Calculated properties

InBNSb (R3m), S on the N site (SN), sublattice concentration 1/7 by DFT (PBEsol) => substitution energy 0.2 eV
Hf2S2TeSe (P-1) by PBE+D3(BJ) (remark: doubtful: it relaxed to a cell whose proportions differ from the given one's by over 8%) => volume 24 Å³ per atom
TaNbO5 (Pmn21) by DFT (PBE) => calculated band gap 2.0 eV
WMoSeTe3 (P3m1), neutral W on the Mo site (WMo), 24-atom simulation cell by DFT (PBE) => calculated widest gap near the Fermi level 0.638 eV, calculated gap between filled and empty levels 0.638 eV
NbSnS2Se2 (P2/m), sheet, 2 layers by PBE+D3(BJ) (remark: doubtful: the cells may differ in a second way, such as a distortion that only some of them made, so their differences needn't come from the stated change) => mean distance to the nearest neighbour 2.512 Å, height between the outermost atoms 8.934 Å, mean spacing of the layers 5.835 Å
AgAlSSe(010) surface (Cc), 8.2 Å slab by DFT (LDA) => calculated band gap 1.7 eV
CdHgMgZnSe4 (Aem2) by DFT (PBEsol) (remark: doubtful: it includes the strain energy of another functional's geometry) => formation energy -0.6 eV per atom
GeSiO4(010) surface (Cc), 4.4 Å slab by HSE06@PBE => calculated smallest direct gap 6.224 eV
InGa2P3 (I-4m2) by DFT (PBEsol) => lattice constant a 3.937 Å, lattice constant c 16.85 Å
WC-type tantalum(III) nitride(11-20) surface, 5.9 Å slab by DFT (PBE) => density of states within about 0.2 eV of the Fermi level 0.595 states/eV per atom
SnGeSeTe (Pm), two-dimensional crystal, 2-layer by DFT (r2SCAN) (remark: doubtful) => electron affinity 3.4 eV
platinum disulphide (P-3m1), two-dimensional crystal, 3-layer by PBE+D3(BJ) => electron affinity 4.9 eV
WTiO4 (Pmn21) by DFT (r2SCAN) => density of states within about 0.4 eV of the Fermi level 0.407 states/eV per atom
In2GaAl3Sb2As4 (Cm) by DFT (r2SCAN) => electron effective mass 0.07 electron masses
Ga4PN3 (P-43m), neutral N on the P site (NP), 64-atom supercell, elemental reference states by DFT (r2SCAN) => formation energy -1.6 eV
FeAsCl(010) surface (Pmn21), 22.9 Å slab by DFT (PBE) (remark: doubtful) => calculated smallest direct gap 0.237 eV
L12 Cu3Au(111) surface (Pm-3m), 4.3 Å slab by EAM (force field) => surface energy 1.3 J/m²
TaSi2C3 (P3m1), Sb substituting for Ta, 1 in 4 by DFT (PBEsol) => density of states within about 0.4 eV of the Fermi level 0.319 states/eV per atom
gallium monoarsenide(110) surface, 16.3 Å slab by DFT (r2SCAN) => electron affinity 4.1 eV; vs lab value: electron affinity 4.07 eV (single crystal, (110) face, photoelectric threshold minus gap)
PbB2GeO6 (R-3), Zn-for-B substitution, 1 of 8 replaced by PET-OMat-S (machine-learned potential) => substitution energy 4.8 eV
FeB-type titanium monosilicide(010) surface, 3.6 Å slab by DFT (LDA) => calculated band gap 0.0 eV; vs lab value: bulk TiSi (Pnma): band gap 0 eV (metallic, no gap)
Zr2SiGeO8 (Pmmm) by HSE06@PBE => calculated band gap 3.3 eV
RbLuSe2 (R-3m), Sb on the Se site (SbSe), sublattice concentration 1/14 by PBE+D3(BJ) => calculated widest gap near the Fermi level 1.449 eV, calculated gap between filled and empty levels 0.000 eV
NiAs-type ferrous telluride(10-10) surface, 7.1 Å slab by DFT (LDA) => density of states within about 0.2 eV of the Fermi level 1.473 states/eV per atom, spin polarisation near the Fermi level -42.91 %, largest spin moment on one atom 2.200 μB